crystal & space group & case & functional & result \\
\hline
CaMgAl$_4$C$_4$ (calcium magnesium aluminum carbide) & P$\bar{3}$m1 & (01$\bar{1}$2) facet, slab: large & the study of adsorption in HSE06+D4 (starting from r2SCAN's structures) & H adsorption energy (HSE06+D4) -0.04 eV \\
In$_2$AlAs$_3$ (indium aluminum arsenide) & Cmc2$_1$ & - & r2SCAN+rVV10 & K$_0$ 66 GPa \\